Compound & System & Functional & Remark & Result \\
\hline
gaseous Rh(OAc)2⁺ & singlet, cation of: bis(acetato)rhodium & ωB97X-D3(BJ) & a ground state's spin is unsure & minimum Rh–O distance between central atom and ligand 1.928 Å; longest center-to-ligand Rh–O distance 2.021 Å; min ∠O-Rh-O 65 degrees; largest O–Rh–O bond angle 169 degrees \\
gaseous Rh(acac)(CO) & name: (acetylacetonato)(carbonyl)rhodium & ωB97X-D3(BJ) & - & minimum Rh–O distance between central atom and ligand 1.984 Å; longest center-to-ligand Rh–O distance 1.995 Å; r(Rh-C) (center to ligand) 1.851 Å; smallest C–Rh–O bond angle 89 degrees; largest C–Rh–O bond angle 177 degrees; ∠O–Rh–O 94 degrees \\